Calculated properties

r2SCAN+rVV10 predicts that tin sulfide (SnS2) (space group R-3m, no. 166) has a density ρ of 4.343 g/cm³, a mean nearest-neighbor separation of 2.571 Å, an a of 3.662 Å, a lattice parameter c of 18.06 Å and a mean distance d_avg of the 6 nearest atoms from the Sn site of 2.571 Å. In the lab, SnS2 (hexagonal, P-3m1) shows a density of 4.51 g/cm³. r2SCAN+rVV10 gives ZrMoSe4 (space group Pmmn) a density ρ of 6.126 g/cm³, a mean nearest-neighbor separation of 2.578 Å, an a of 3.478 Å, a cell parameter along the b axis of 12.86 Å, a lattice parameter c of 6.095 Å and a mean distance d_avg of the 3 nearest atoms from the Se site of 2.621 Å.